[DFT-r2SCAN] TiMo5Si2 [P-4m2]: lightness in the CIE L*a*b* color space = 82, CIE 1976 a* coordinate = -2, CIELAB b* = 2, metric chroma C*_ab = 3
[DFT-r2SCAN] ScNiPtGa [P-3m1]: closest Ni–Ga contact distance = 2.48 Å, closest Pt–Ga contact distance = 2.56 Å, closest Sc–Ni contact distance = 2.60 Å
[r²SCAN+U shifted to the HSE06 gap] Ag3FeF7 [Cm]: n_b(589 nm) = 0.59, refractive index at 4° from [001] at a wavelength of 589 nm = 1.57, refractive index n for 589 nm light polarised nearly normal to the b–c plane = 1.80
[r²SCAN shifted to the HSE06 gap] BaCu4Te3 [Cmcm]: long-wavelength refractive index = 3.27, electronic contribution to the dielectric constant = 10.7, real part of the complex refractive index at 589 nm = 3.73, birefringence in the long-wavelength limit = 0.251, Δn(589 nm) = 0.440, photon energy at which the direct absorption coefficient reaches 1 μm⁻¹ = 0.87 eV